DFT results

MnS (R-3m) by r2SCAN+rVV10 -> density 3.45 g/cc, cohesive energy 4.29 eV per atom; vs lab value: MnS (Fm-3m): density 4 g/cm³ (green form), cohesive energy 773 kJ/mol (heats of formation)
CoPd (I41/amd) by r2SCAN meta-GGA -> cell volume per atom 13.2 A^3/atom